Simulation summary

We ran DFT-r2SCAN on Ga₂AlP₂Sb in I-4m2, #119 and found that its mean electron effective mass is 0.14 electron masses.
When Li5PO in P4/mmm is calculated with PBEsol+D3(BJ), the mean electron effective mass is 0.47 electron masses.
When Ga₄AsP₂Sb in I-4, #82 is calculated with DFT-PBEsol, the mean electron effective mass is 0.06 electron masses.
We ran DFT (LDA) on Sr₂CuO₂I in R-3m, #166 and found that its mean electron effective mass is 0.88 electron masses.
We ran DFT-r2SCAN on Ag₂CdSiS₂Se₂ in Fmm2, #42 and found that its mean electron effective mass is 0.16 electron masses.
When MoW₃O₁₂ in P4, #75 is calculated with r2SCAN+rVV10 (remark: doubtful), the mean electron effective mass is 0.28 electron masses.
We ran DFT-r2SCAN on Ba₃PCl₃ in Pm-3m, #221 and found that its mean electron effective mass is 0.44 electron masses.
We ran WC on KLi₂Sb in Amm2, #38 and found that its mean electron effective mass is 0.20 electron masses.
We ran DFT-r2SCAN on Ca₄ScGa₅O₁₃ in I-4, #82 and found that its mean electron effective mass is 0.44 electron masses.
When rock salt cesium fluoride in Fm-3m, #225 (+2.25% biaxial strain parallel to (001), zero out-of-plane strain) is calculated with r2SCAN+SOC, the mean electron effective mass is 0.43 electron masses.
We ran DFT (LDA) on SrInGaSe₄ in I222, #23 (remark: doubtful) and found that its mean electron effective mass is 0.19 electron masses.
We ran MS2 on half-Heusler HfRhAs and found that its mean electron effective mass is 0.21 electron masses.